Calculated properties

At the GGA-PBEsol level, cubic Ra2ScSbO6 (space group Fm-3m) shows an atomic volume of 14.3 Å^3/atom.